First-principles data

Formula & Symmetry & Method & Result \\
\hline
K2MnF6 & Fm-3m & r2SCAN+U & elastic stiffness C11 37.7 GPa; elastic stiffness C12 16.7 GPa; elastic stiffness C44 12.3 GPa \\
Co(VO)2(PO4)2·4H2O & P-1 & r2SCAN+U & elastic stiffness C11 163 GPa; elastic stiffness C12 54.8 GPa; elastic stiffness C13 41.5 GPa; elastic stiffness C22 163 GPa; elastic stiffness C23 41.4 GPa; elastic stiffness C33 127 GPa \\
Pd6P & P21/c & DFT-r2SCAN & elastic stiffness C44 11.7 GPa; elastic stiffness C55 44.1 GPa; elastic stiffness C66 40.7 GPa; elastic stiffness C15 -1.2 GPa; elastic stiffness C25 3.8 GPa; elastic stiffness C35 -2.4 GPa \\
CaLaNiFeO6 & Pc & r2SCAN+U & elastic stiffness C46 1.4 GPa \\
Ta2Te3 & P21/m & r2SCAN+rVV10 & elastic stiffness C11 39.4 GPa; elastic stiffness C12 20.7 GPa; elastic stiffness C13 23.5 GPa; elastic stiffness C22 132 GPa; elastic stiffness C23 39.3 GPa; elastic stiffness C33 102 GPa \\
LiCdBO3 & P-1 & DFT-r2SCAN & elastic stiffness C11 153 GPa; elastic stiffness C12 80.1 GPa; elastic stiffness C13 65.6 GPa; elastic stiffness C22 221 GPa; elastic stiffness C23 45.6 GPa; elastic stiffness C33 94.7 GPa \\
C4H12F10N2Th2 & P2_1/c & r2SCAN+rVV10 & elastic stiffness C11 85.9 GPa; elastic stiffness C12 33.7 GPa; elastic stiffness C13 39.8 GPa; elastic stiffness C22 84.4 GPa; elastic stiffness C23 40.3 GPa; elastic stiffness C33 101 GPa \\
Ti3VN4 & Cmmm & DFT-r2SCAN & elastic stiffness C11 539 GPa; elastic stiffness C12 123 GPa; elastic stiffness C13 179 GPa; elastic stiffness C22 605 GPa; elastic stiffness C23 127 GPa; elastic stiffness C33 544 GPa \\
WCoB & Pnma & DFT-r2SCAN & elastic stiffness C44 257 GPa; elastic stiffness C55 209 GPa; elastic stiffness C66 256 GPa \\
YMg2Pt & Cmcm & DFT-r2SCAN & elastic stiffness C44 34.2 GPa; elastic stiffness C55 55.2 GPa; elastic stiffness C66 27.9 GPa \\
CuPtGaO4 & Imma & DFT-r2SCAN & elastic stiffness C44 80.4 GPa; elastic stiffness C55 67.3 GPa; elastic stiffness C66 48.0 GPa \\
BaRu2Ge2B & P4/mmm & DFT-r2SCAN & elastic stiffness C11 298 GPa; elastic stiffness C12 74.5 GPa; elastic stiffness C13 44.8 GPa; elastic stiffness C33 89.6 GPa; elastic stiffness C44 53.8 GPa; elastic stiffness C66 94.2 GPa \\
CoBiAs & P21/c & DFT-r2SCAN & elastic stiffness C11 210 GPa; elastic stiffness C12 56.7 GPa; elastic stiffness C13 60.0 GPa; elastic stiffness C22 240 GPa; elastic stiffness C23 50.3 GPa; elastic stiffness C33 208 GPa \\
Mo3Al2Si4 & C2 & DFT-r2SCAN & elastic stiffness C46 -5.9 GPa \\
Ba2Se3 & I4_1md & r2SCAN+rVV10 & elastic stiffness C11 66.2 GPa; elastic stiffness C12 6.0 GPa; elastic stiffness C13 26.7 GPa; elastic stiffness C33 75.5 GPa; elastic stiffness C44 13.7 GPa; elastic stiffness C66 14.0 GPa \\
Bi2NiSnO6 & P2_1/c & r2SCAN+U & elastic stiffness C46 1.7 GPa \\
AlB2-type YB2 & - & DFT-r2SCAN & elastic stiffness C11 369 GPa; elastic stiffness C12 51.5 GPa; elastic stiffness C13 77.1 GPa; elastic stiffness C33 358 GPa; elastic stiffness C44 167 GPa \\
Ag2S & Cmcm & DFT-r2SCAN & elastic stiffness C44 5.3 GPa; elastic stiffness C55 8.5 GPa; elastic stiffness C66 8.6 GPa \\
Y6SiSe3S2 & C2/m & DFT-r2SCAN & elastic stiffness C44 68.4 GPa; elastic stiffness C55 68.6 GPa; elastic stiffness C66 52.3 GPa; elastic stiffness C15 -23.8 GPa; elastic stiffness C25 23.5 GPa; elastic stiffness C35 0.2 GPa \\
BaSrSb2As2 & Pm & r2SCAN+rVV10 & elastic stiffness C44 17.7 GPa; elastic stiffness C55 28.0 GPa; elastic stiffness C66 27.5 GPa; elastic stiffness C15 -5.8 GPa; elastic stiffness C25 -0.9 GPa; elastic stiffness C35 1.8 GPa \\
HfNb4In & Cmmm & DFT-r2SCAN & elastic stiffness C11 209 GPa; elastic stiffness C12 106 GPa; elastic stiffness C13 83.4 GPa; elastic stiffness C22 204 GPa; elastic stiffness C23 106 GPa; elastic stiffness C33 232 GPa \\
C12H19Cl3O2 & P2_1 & r2SCAN+rVV10 & elastic stiffness C44 4.9 GPa; elastic stiffness C55 7.9 GPa; elastic stiffness C66 6.7 GPa; elastic stiffness C15 -4.4 GPa; elastic stiffness C25 1.1 GPa; elastic stiffness C35 2.7 GPa \\
CuS2O7 & P-1 & DFT-r2SCAN & elastic stiffness C11 60.3 GPa; elastic stiffness C12 23.7 GPa; elastic stiffness C13 36.9 GPa; elastic stiffness C22 59.6 GPa; elastic stiffness C23 26.5 GPa; elastic stiffness C33 81.5 GPa \\
MgP3O9 & Cc & DFT-r2SCAN & elastic stiffness C11 89.7 GPa; elastic stiffness C12 20.9 GPa; elastic stiffness C13 13.8 GPa; elastic stiffness C22 86.3 GPa; elastic stiffness C23 29.2 GPa; elastic stiffness C33 63.3 GPa \\